DFT results

Task: estimate the HISS + transition-state theory with r2SCAN prefactors result for low-density a-InGaZnO4 (4.75 g/cm³) with interstitial H (mean over samples) (remark: a learned potential made the glass; the activation energy is too high, to judge by measurements).
Answer: Ea(D) of the defect (q = +1, 100–400 °C) 1.59 eV